| formula | case | method | remark | result |
|---|---|---|---|---|
| hydrogen-containing amorphous carbon (36 at.% H, cell formula C₉₆H₅₄) | reaction C=C + HF → C(F)-CH of one molecule with one C=C bond, lowest obtained in a survey of bonds of the same type | PBE0-D3(BJ) on r2SCAN+rVV10 geometries | barely checked against measurements; the glass is a bond-switching model; probably about 0.2 eV too low, to judge by coupled cluster on molecules | transition-state energy (relative to the free gas and the empty glass) 0.81 eV |
| amorphous SiO₂ with 4.1 OH/nm² | reaction O-H* + InMe3 → O-InMe2* + CH4 (InMe3 = trimethylindium) at a full inhibitor layer of (dimethylamino)trimethylsilane (bound by SiMe3(NMe2) + H* → SiC3H9* + C2H7N; 2.8 per nm²), supercell area of 1.45 nm² | optB88-vdW//r2SCAN+rVV10 | not checked against measurements; one patch of a glass that a learned potential made; the slab has a lower form | transition-state energy (relative to the separated reactants) 0.64 eV; activation barrier (from the adsorbed state) 1.37 eV; shift of the transition-state energy by the inhibitor (inhibited less uninhibited surface, each at its best site) 1.31 eV; reaction energy (from the separated reactants to the adsorbed products) -0.80 eV; reaction energy (from the separated reactants to the separated products) -1.11 eV |
| amorphous Si₃N₄ with 4.3×10¹⁴ cm⁻² NH₂ and 4.3×10¹⁴ cm⁻² NH | reaction N-H* + Ru(tmm)(CO)3 → N-Ru(CO)3(tmm·H)* (Ru(tmm)(CO)3 = tricarbonyl(trimethylenemethane)ruthenium) at a full inhibitor layer of acetylacetone (enol) (bound by Hacac + NH2* → C5H7O2* + NH3; 3.4 per nm²), supercell area of 1.16 nm² | ωB97M-V//r2SCAN+rVV10 | not checked against measurements; from a constrained structure, not a true saddle; its edge-sharing tetrahedra may be unusually reactive; one patch of a glass that a learned potential made; the slab has a lower form | transition-state energy (relative to the separated reactants) 3.44 eV; activation barrier (from the adsorbed state) 3.98 eV; shift of the transition-state energy by the inhibitor (inhibited less uninhibited surface, each at its best site) 2.89 eV |
| amorphous Ta₂O₅ with 4.7 OH/nm² | reaction O-H* + Ru(tmm)(CO)3 → O-Ru(CO)3(tmm·H)* (Ru(tmm)(CO)3 = tricarbonyl(trimethylenemethane)ruthenium) at a full inhibitor layer of butanethiol (bound by BuSH + OH* → C4H9S* + H2O; 3.1 per nm²), supercell area of 1.27 nm² | optB88-vdW//r2SCAN+rVV10 | not checked against measurements; one patch of a glass that a learned potential made; the slab has a lower form | transition-state energy (relative to the separated reactants) 0.78 eV; activation barrier (from the adsorbed state) 1.63 eV; shift of the transition-state energy by the inhibitor (inhibited less uninhibited surface, each at its best site) 0.72 eV; reaction energy (from the separated reactants to the adsorbed products) -0.71 eV |
| W(110) (clean surface) | reaction Si2Cl6 → Si(SiCl3)Cl2* + Cl* at a full inhibitor layer of aniline (bound by aniline → C6H6N* + ½ H2; 2.0 per nm²), supercell area of 1.48 nm² | r2SCAN+rVV10 | not checked against measurements; from a constrained structure, not a true saddle; other bonds change too | transition-state energy (relative to the separated reactants) -2.34 eV; activation barrier (from the adsorbed state) 0.08 eV; shift of the transition-state energy by the inhibitor (inhibited less uninhibited surface, each at its best site) -1.60 eV |
| bare TiN(100) | reaction Hf(NEtMe)4 → Hf(NEtMe)3* + NEtMe* (dissociative adsorption), 1.16 nm² cell | RPBE//r2SCAN+rVV10 | r2SCAN+rVV10 missed its lab check on barriers; crowded by its periodic images | transition-state energy (relative to the separated reactants) 2.39 eV; reverse barrier 0.87 eV |
| amorphous HfO₂ with 6.7 OH/nm² | reaction [C4H9S]* + MoO2Cl2 → Cl* + [C4H9S]MoO2Cl at a full inhibitor layer of butanethiol (bound by BuSH + OH* → C4H9S* + H2O; 3.3 per nm²), supercell area of 1.19 nm² | r2SCAN+rVV10 | not checked against measurements; from a constrained structure, not a true saddle; one patch of a glass that a learned potential made; the constraint may raise the top; the products lie above the transition state | transition-state energy (relative to the separated reactants) -0.71 eV |
| amorphous Al₂O₃ with 7.2 OH/nm² | reaction [CH3S]* + MoCl5 → Cl* + [CH3S]MoCl4 at a full inhibitor layer of methanethiol (bound by MeSH + OH* → CH3S* + H2O; 4.5 per nm²), less one molecule per cell,, supercell area of 1.11 nm² | optB88-vdW//r2SCAN+rVV10 | not checked against measurements; an unconfirmed saddle; one patch of a glass that a learned potential made; the slab has a lower form | transition-state energy (relative to the separated reactants) -1.38 eV; activation barrier (from the adsorbed state) 0.37 eV |